Computed values

Compound & Space group & Case & Theory & net magnetic moment μ [Bohr magnetons per atom] & expt. \\
\hline
Co3Pt2Ni3 & P-4m2 & - & PBE & 0.99 & - \\
monoclinic KCr$_{3}$O$_{8}$ & C2/m & spins ferromagnetic & PBE0 & 0.25 & - \\
Fe2O3 & R-3c & -1% uniaxial strain along [11-20] & PBE & 0.40 & unstrained Fe2O3 (α (hematite), R-3c): saturation moment per atom 0.002 μB (in a saturating field, along perpendicular to [111], weak ferromagnetic moment of canted antiferromagnet) \\
VSnSe$_{4}$ & - & isolated sheet & optB86b-vdW & 0.14 & - \\
monoclinic CrCoSb$_{4}$ & P2/m & - & PBEsol & 0.31 & - \\
trigonal VMoSe$_{2}$Te$_{2}$ & P3m1 & - & r2SCAN+rVV10 & 0.17 & - \\
PtMoTe4 & - & sheet & PBE & 0.11 & - \\
hexagonal NbCrN$_{2}$ & P$\bar{6}$m2 & - & MS2 & 0.23 & - \\
LaFeNi4 & P-6m2 & +2.25% biaxial strain in the (0001) plane & RPBE & 0.65 & - \\
orthorhombic SrY$_{2}$CoO$_{5}$ & Immm & spins ferromagnetic & PBEsol & 0.24 & - \\
FeCoAgPb & F-43m & - & PBEsol & 1.08 & - \\
orthorhombic SnReS$_{4}$ & Imma & - & HSE06 & 0.18 & - \\